DFT results

At the HSE06 level, Rb2In2PbSn in P4mm (+1.8% shear strain between [001] and [110]) shows a calculated bandgap of 0.00 eV.

At the LDA level, Ca2SnGeTe4 in P2/m, No. 10 (remark: doubtful: it includes the strain energy of another functional's geometry) shows a ΔEf of -0.86 eV atom⁻¹.

At the r2SCAN level, LiGaTe2 in R-3m shows a cell volume per atom of 24.9 Å³/atom.

According to r2SCAN, MgCd2Zn3Te6 in P3m1 has a calculated min. direct gap of 1.385 eV.